Computed values

We ran r2SCAN on Zr6CrBi2 (P-62m, hexagonal) and found that its quadrupole coupling size (Bi) is 50.1 MHz and its highest NQR line (Bi) is 8.34 MHz.
When CaAg2CuF6 (P21/c) is calculated with r2SCAN+U, the magnetisation is 0.085 T.